First-principles data

| formula | case | theory | remark | ⁶⁹Ga principal hyperfine coupling constant (smallest in magnitude) [MHz] | middle principal value of A(⁶⁹Ga) by magnitude [MHz] | gallium-69 hyperfine parameter along the principal axis of strongest coupling [MHz] |
|---|---|---|---|---|---|---|
| GaN (gallium nitride) | cadmium–phosphorus complex (CdGa–PN), charge 0, spin 1/2, about Cs symmetry, nucleus: Ga with 3 N at 1.92 to 1.94 Å and 1 P at 2.22 Å, 2.22 Å from the atom with the most spin, mean of 2 alike | HSE06 hybrid DFT | the isotropic part lacks core polarization | -49.5 | -53.7 | -55.3 |